According to DFT (r2SCAN), monoclinic AgPt3Au2 (C2) has a density of states within about 0.4 eV of the Fermi level of 0.700 states/eV per atom and an energy of mixing from Ag2Au and Pt2Au in the C2/c structure of -23.01 meV/atom.
At the DFT-PBE level, neutral Sn on the Si site (SnSi) (site 2 of 2) in rhombohedral SnSiGe2 (R3m) (32-atom supercell) shows a density of states within about 0.4 eV of the Fermi level of 0.081 states/eV per atom.
At the LAK level, a Gd atom occupying a Sc lattice site (GdSc) in C15 ScIr2 (1 out of 8) shows a density of states within about 0.4 eV of the Fermi level of 0.696 states/eV per atom, a spin polarisation near the Fermi level of 1.77 %, a net spin moment of the cell of 6.979 μB and a largest spin moment on one atom of 6.753 μB.
According to DFT-PBEsol, a neutral missing Al atom (VAl) (site 6 of 6) in orthorhombic Ta2NbWAl12 (Pmmm) (32-atom supercell) has a density of states within about 0.4 eV of the Fermi level of 0.254 states/eV per atom.